| formula | theory | result |
|---|---|---|
| Rh substituting for one Cu atom at a depth of 2.1 Å in Cu(111) | rev-vdW-DF2 | height of Rh above the clean surface's top atoms -2.02 Å; displacement of Rh from the lattice site 0.03 Å; distance from Rh to the nearest Cu 2.56 Å; Bader charge of Rh -0.36 e; largest displacement of a host atom 0.06 Å |
| Rh substituting for one N atom 2.1 Å below the (100) surface of TiN | rev-vdW-DF2 | height of Rh above the clean surface's top atoms -1.37 Å; displacement of Rh from the lattice site 0.77 Å; distance from Rh to the nearest Ti 2.17 Å; Bader charge of Rh -1.08 e; largest displacement of a host atom 0.97 Å |